First-principles data

Crystal & Space group & Case & Theory & Mean atomic volume [Å³ per atom] \\
\hline
V$_5$Pd & Cmmm, #65 & uniaxial strain ε = -2.25% along [001] & MS-B86bl & 13.4 \\
HfV$_2$Ga$_4$ & I4/mmm, #139 & - & HSE06 & 15.1 \\
Ga$_3$Al$_5$P$_8$ & R3m, #160 & - & r2SCAN & 20.5 \\
GeSi$_3$ & R$\bar{3}$, #148 & uniaxial strain ε = +1% along [0001] & GFN1-xTB (tight binding) & 20.9 \\
PdAuCuIn & F222, #22 & - & PET-MAD-S 1.6 (machine-learned potential) & 16.0 \\
FeNiSi$_8$ & Cmmm, #65 & - & BEEF-vdW & 14.3 \\
AgGaZn5 & P4/mmm & - & r2SCAN & 16.2 \\
Cu2ZnSiO4 & C2/m & - & HSE06 & 10.4 \\